First-principles data

Formula & Symmetry & System & Theory & Remark & Result \\
\hline
AlBN₂ & Pmc2₁, #26 & at p = 6 GPa & GGA-PBEsol & - & lowest optical-branch frequency at the BZ center (negative for an imaginary mode) 250.2 cm⁻¹; orientation-averaged phonon thermal conductivity at 300 K 96.48 W/m·K; average lattice thermal conductivity of the isotopically pure crystal at 300 K 98.17 W/m·K \\
Au₂Ag₃In & P-6m2, #187 & - & SevenNet-l3i5 (machine-learned potential) & - & elastic stiffness constant C44 18.65 GPa; ν (Hill average) 0.435; polycrystalline P-wave velocity 3.072 km/s; transverse sound velocity vt of the polycrystalline aggregate 1.040 km/s; Debye temperature from elastic constants 132.3 K \\
LiNbO3-type ZnSnO₃ & - & +3% uniaxial deformation along [1-100] & r2SCAN meta-GGA & - & volume per atom 11.4 A^3/atom \\
InGaPAs & P3m1, #156 & (10-10)-plane biaxial strain: +0.8% & GFN1-xTB (tight binding) & without LO-TO splitting & highest optical phonon frequency at Γ 370 cm⁻¹ \\